Computed values

Al1 Bi1 O6 Sr2 (Fm-3m, cubic) (at 6 GPa) was studied in DFT-r2SCAN, where its unit-cell edge length a equals 7.860 Å, its ρ equals 6.937 g cm⁻³, its avg. NN distance r_NN equals 2.078 Å, its shortest bond length from Al to its first coordination sphere equals 1.881 Å, its distance from Al to its farthest first-shell neighbor equals 1.881 Å and its ΔV/V equals -3.494 %.